When RhSr$_3$N$_3$ (space group P6$_3$/m, hexagonal) is calculated with r2SCAN, the product of resistivity and electron mean free path along the least favourable axis is 166 ×10⁻¹⁶ Ω m² and the spin polarization of the current is -27 %.

We ran r2SCAN on Au$_2$CuMn (space group P4/mmm, tetragonal) and found that its product of resistivity and electron mean free path along the least favourable axis is 9.84 ×10⁻¹⁶ Ω m² and its spin polarization of the current is 35 %.

We ran r2SCAN+rVV10 on BaP$_5$ (space group P2$_1$/m, monoclinic) and found that its product of resistivity and electron mean free path along the least favourable axis is 125 ×10⁻¹⁶ Ω m².

When In$_2$CuRh$_4$Mn (space group P4/mmm, tetragonal) is calculated with r2SCAN, the product of resistivity and electron mean free path along the least favourable axis is 13.9 ×10⁻¹⁶ Ω m².

When Ag$_4$Mg$_3$Ca (space group P4/mmm, tetragonal) is calculated with r2SCAN, the product of resistivity and electron mean free path along the least favourable axis is 11.2 ×10⁻¹⁶ Ω m².

We ran r2SCAN on GaAgSr (space group Pnma, orthorhombic) and found that its product of resistivity and electron mean free path along the least favourable axis is 27.7 ×10⁻¹⁶ Ω m².

We ran r2SCAN on YMoSi (space group Pnma) and found that its product of resistivity and electron mean free path along the least favourable axis is 34.9 ×10⁻¹⁶ Ω m².

When Sn$_2$In$_3$CoSc$_3$ (space group P$\bar{6}$2m, hexagonal) is calculated with r2SCAN, the product of resistivity and electron mean free path along the least favourable axis is 42.5 ×10⁻¹⁶ Ω m².

When Ru$_4$Zr$_5$Sc (space group P4/mmm, tetragonal) is calculated with r2SCAN, the product of resistivity and electron mean free path along the least favourable axis is 34.1 ×10⁻¹⁶ Ω m² and the spin polarization of the current is 29 %.

When CaYRh2 (space group P4/mmm) is calculated with r2SCAN, the product of resistivity and electron mean free path along the least favourable axis is 12.4 ×10⁻¹⁶ Ω m².

When Nb$_3$RhSe$_6$ (space group P6$_3$22, hexagonal) is calculated with r2SCAN, the product of resistivity and electron mean free path along the least favourable axis is 65.9 ×10⁻¹⁶ Ω m².

When BiRuAsO (space group P4/nmm, tetragonal) is calculated with r2SCAN, the product of resistivity and electron mean free path along the least favourable axis is 116 ×10⁻¹⁶ Ω m².

We ran r2SCAN on Sn$_5$Ir$_3$Sr$_2$ (space group Ibam, orthorhombic) and found that its product of resistivity and electron mean free path along the least favourable axis is 40.2 ×10⁻¹⁶ Ω m².

When AuPdLaSr (space group Amm2, orthorhombic) is calculated with r2SCAN, the product of resistivity and electron mean free path along the least favourable axis is 22.6 ×10⁻¹⁶ Ω m².

When Al$_2$MnCr$_3$ (space group P4mm, tetragonal) is calculated with r2SCAN, the product of resistivity and electron mean free path along the least favourable axis is 57.5 ×10⁻¹⁶ Ω m² and the spin polarization of the current is 43 %.

When Ga$_4$Ru$_5$Zr (space group P4/mmm, tetragonal) is calculated with r2SCAN, the product of resistivity and electron mean free path along the least favourable axis is 17.8 ×10⁻¹⁶ Ω m² and the spin polarization of the current is 1 %.

We ran r2SCAN on Hf4AlGeC2 (space group P-6m2) and found that its product of resistivity and electron mean free path along the least favourable axis is 23.1 ×10⁻¹⁶ Ω m².

We ran r2SCAN on ScZr (space group C2/m) and found that its product of resistivity and electron mean free path along the least favourable axis is 19.9 ×10⁻¹⁶ Ω m².

We ran r2SCAN on AuPd$_6$Co (space group P4/mmm, tetragonal) and found that its product of resistivity and electron mean free path along the least favourable axis is 10.5 ×10⁻¹⁶ Ω m² and its spin polarization of the current is 29 %.

We ran r2SCAN on CoMnScGe$_2$ (space group I$\bar{4}$m2, tetragonal) and found that its product of resistivity and electron mean free path along the least favourable axis is 19.2 ×10⁻¹⁶ Ω m² and its spin polarization of the current is 51 %.

We ran r2SCAN on Zn$_3$Pd$_2$Ba$_3$ (space group Cmcm, orthorhombic) and found that its product of resistivity and electron mean free path along the least favourable axis is 49.5 ×10⁻¹⁶ Ω m².

When PuBiO$_4$ (space group I4$_1$/amd, tetragonal) is calculated with r2SCAN+U, the product of resistivity and electron mean free path along the least favourable axis is 84.1 ×10⁻¹⁶ Ω m² and the spin polarization of the current is 48 %.

When Ca2Au2Al3 (space group C2/m) is calculated with r2SCAN, the product of resistivity and electron mean free path along the least favourable axis is 20.0 ×10⁻¹⁶ Ω m².

We ran r2SCAN on Fe2As3S (space group Pm) and found that its product of resistivity and electron mean free path along the least favourable axis is 146 ×10⁻¹⁶ Ω m² and its spin polarization of the current is -1 %.

When Zn$_{11}$NiSr (space group C2/m, monoclinic) is calculated with r2SCAN, the product of resistivity and electron mean free path along the least favourable axis is 14.2 ×10⁻¹⁶ Ω m².

We ran r2SCAN on CuPtLa$_2$Si$_4$ (space group Amm2, orthorhombic) and found that its product of resistivity and electron mean free path along the least favourable axis is 31.4 ×10⁻¹⁶ Ω m².

We ran r2SCAN on ZrMnRh4Zn2 (space group P4/mmm) and found that its product of resistivity and electron mean free path along the least favourable axis is 20.4 ×10⁻¹⁶ Ω m².

When Nb$_3$Ti$_3$Ge$_2$ (space group R32, rhombohedral) is calculated with r2SCAN, the product of resistivity and electron mean free path along the least favourable axis is 11.9 ×10⁻¹⁶ Ω m² and the spin polarization of the current is 12 %.

We ran r2SCAN on HgPa (space group P$\bar{6}$m2, hexagonal) and found that its product of resistivity and electron mean free path along the least favourable axis is 11.8 ×10⁻¹⁶ Ω m².

We ran r2SCAN on Al$_2$Cu$_3$Pd$_3$ (space group Pmmm, orthorhombic) and found that its product of resistivity and electron mean free path along the least favourable axis is 18.1 ×10⁻¹⁶ Ω m².

When Au$_4$Pd$_7$Hf (space group P$\bar{1}$, triclinic) is calculated with r2SCAN, the product of resistivity and electron mean free path along the least favourable axis is 21.2 ×10⁻¹⁶ Ω m².

When Ba2Ag4Ga3Ge (space group P-4m2) is calculated with r2SCAN, the product of resistivity and electron mean free path along the least favourable axis is 44.3 ×10⁻¹⁶ Ω m².